Simulation summary

PET-OMat-S (machine-learned potential) gives Ti4MnCu (P4/mmm) a bulk modulus of 127 GPa.
r2SCAN gives tetragonal TaYGe (P4/nmm) a bulk modulus of 114 GPa.
PET-OMAD-S+D3(BJ) (machine-learned potential) gives KBiSTe (Cm) a bulk modulus of 27 GPa.
PBEsol predicts that rhombohedral MoZr$_3$C$_4$ (R$\bar{3}$m) has a bulk modulus of 265 GPa.
HSEsol gives tetragonal RhW$_5$ (P4/mmm) a bulk modulus of 331 GPa.
r2SCAN gives WNi4 (I4/m) a bulk modulus of 262 GPa.
SevenNet-l3i5 (machine-learned potential) gives orthorhombic In$_2$BPAs$_2$ (Imm2) a bulk modulus of 38 GPa.
EAM (force field) predicts that WPd4 (R-3m) has a bulk modulus of 166 GPa.
r2SCAN gives tetragonal Sc$_2$Ba$_2$O$_5$ (P4/mmm) a bulk modulus of 116 GPa.
PET-OMat-S (machine-learned potential) gives tetragonal Li$_3$NbO$_4$ (trilithium niobate) (I4/mmm) a bulk modulus of 116 GPa.
MACE-MPA-0 (machine-learned potential) predicts that orthorhombic Al$_8$Ni$_2$Rh$_3$AgIr$_2$ (Amm2) has a bulk modulus of 183 GPa.
r2SCAN gives Sc2FeGa4Ge2 (I4/mmm) a bulk modulus of 98 GPa.
r2SCAN predicts that Hf3ZrSi2Te2 (P3m1) has a bulk modulus of 107 GPa.
r2SCAN gives tetragonal CuNi$_4$Pt$_3$ (I4/mmm) (remark: doubtful) a bulk modulus of 222 GPa.
r2SCAN predicts that monoclinic AuAgK$_2$S$_2$ (C2/m) has a bulk modulus of 20 GPa.
PBEsol gives Na2YBiTe4 (P2/m) a bulk modulus of 31 GPa.
r2SCAN predicts that rhombohedral GaLuF$_6$ (R$\bar{3}$) has a bulk modulus of 19 GPa.
rVV10 predicts that monoclinic C$_4$H$_7$N$_3$S$_2$ (P2$_1$/c) has a bulk modulus of 12 GPa.
SG4 predicts that tetragonal ZnCaSb$_2$ (I4/mmm) has a bulk modulus of 47 GPa.
r2SCAN gives hexagonal Ga$_2$SrAs$_2$ (P6$_3$/mmc) (lattice fixed to that of SrGa$_2$P$_2$) a bulk modulus of 86 GPa.
PBEsol gives orthorhombic Ni$_3$Ti (Pmmn) a bulk modulus of 213 GPa.
PBEsol gives Zn2AuAl (P4/mmm) a bulk modulus of 107 GPa.
r2SCAN predicts that rhombohedral NiAl (nickel monoaluminide) (R$\bar{3}$m) has a bulk modulus of 160 GPa. In the lab, NiAl (Pm-3m) shows a bulk modulus of 166 GPa.
PBEsol predicts that trigonal Zn$_3$Mg$_3$S$_4$Te$_2$ (P3m1) has a bulk modulus of 55 GPa.